When NiAgF2 [R-3m, rhombohedral] is calculated with hybrid DFT (HSE06), the highest spin magnetic moment among all atomic sites is 1.779 μ_B.